{"formula": "clean surface of InGaZnO₄ in the amorphous phase", "case": "surface Zn atom (bonded to 3 O, and to N of the adsorbate; 1.5 Å below the adsorbate-free surface's top heavy atom) beside intact adsorbed Ti(NMe2)4, surface coverage 0.86 nm⁻²", "xc": "r²SCAN+rVV10", "remark": "one small patch, and a learned potential made the glass; at best metastable, as a reacted form is lower", "minimum bond distance r_min(Zn–O) [angstrom]": 1.95, "largest bond length d(Zn–O) [angstrom]": 2.07, "interatomic distance of the Zn-N bond (substrate to adsorbate) [angstrom]": 2.03}
{"formula": "Cu substituting for Co at the Σ11 (113)[1-10] symmetric tilt grain boundary in fluorite CoSi2", "case": "one solute atom per 0.94 nm²", "xc": "GGA-PBEsol", "remark": "not checked against measurements; the fracture surfaces are metastable", "free-surface minus interface segregation energy per solute atom (Rice-Wang, negative = embrittling), with the solute at its as-cleaved surface site [eV]": -0.58}
{"formula": "CHC* → C2* + H* step on the Al-terminated γ-TiAl(110) slab", "xc": "r²SCAN+rVV10//rev-vdW-DF2", "remark": "not checked against measurements; the slab's lower magnetic state isn't used", "ΔEr (each adsorbed species calculated separately) [eV]": 0.28}
{"formula": "dissociation of an isolated CoFCl molecule into CoF and Cl⁻ upon capture of a free electron", "xc": "ωB97M-V//ωB97X-D3(BJ)", "remark": "not checked against measurements; a ground state's spin is unsure; spin-contaminated", "thermochemical threshold at 0 K [eV]": 0.67}
{"formula": "bare Si(100), with buckled dimers (p(2×2)) versus methylated amorphous SiO2 (a model of SiOCH), with 2.8 Si-CH3 and 1.4 OH per nm²", "case": "initial uptake of Si2H6 with no inhibitor, precursor pressure at the surface 10 Pa", "xc": "transition-state theory on rev-vdW-DF2//r²SCAN+rVV10 (no better than guessing on published processes)", "remark": "this method missed its lab check on sticking probabilities; first steps on ideal surfaces, not a film's selectivity; one patch of a glass that a learned potential made; the slab may have a lower form; this approach missed its lab check on selectivity", "log10 S at 400 °C (S being the uptake rate on bare Si divided by that on SiOCH)": 10.3}
{"formula": "pristine Ru(0001) compared to a-HfO₂ with a surface OH density of 6.7 per nm²", "case": "initial uptake of tetrakis(dimethylamido)hafnium after the inhibitor trimethylamine (100 Pa; a layer with a one-molecule gap in each cell wherever it stays), precursor pressure at the surface 10 Pa", "xc": "transition-state theory on r²SCAN+rVV10 (no better than guessing on published processes)", "remark": "this method missed its lab check on sticking probabilities; first steps on ideal surfaces, not a film's selectivity; one patch of a glass that a learned potential made; the limits are for a further step that takes 1 s or no time; this approach missed its lab check on selectivity; uptake on Ru(0001) may be too high", "lower bound on log10 of the ratio of uptake rates, Ru(0001) to HfO₂, at 150 °C": -5.5, "lower bound on log10 of the ratio of uptake rates, Ru(0001) to HfO₂, at 250 °C": -6.5, "lower bound on log10 of the ratio of uptake rates, Ru(0001) to HfO₂, at 350 °C": -7.1, "log10(uptake rate on Ru(0001) / uptake rate on HfO₂) at 150 °C, upper limit": -3.4, "log10(uptake rate on Ru(0001) / uptake rate on HfO₂) at 250 °C, upper limit": -4.8, "log10(uptake rate on Ru(0001) / uptake rate on HfO₂) at 350 °C, upper limit": -5.7}
{"formula": "the Σ25 (534)[11-2] symmetric tilt grain boundary in bcc Ta", "xc": "r²SCAN + Landauer transport", "remark": "this method missed its lab check; may not be converged", "specific resistance [fΩ m²]": 0.597, "R̄ [%]": 50.6, "Landauer conductance per unit cross-sectional area [×10¹⁵ S/m²]": 0.8480}
{"formula": "O₂ adsorbed on the β-Si₃N₄(0001) surface bearing 6.0 F and 6.0 NH groups per nm²", "case": "molecularly adsorbed at 0.67 per nm²", "xc": "r²SCAN+rVV10", "remark": "not checked against measurements", "adsorbate binding energy Eb (more negative = stronger binding) [eV]": -0.17}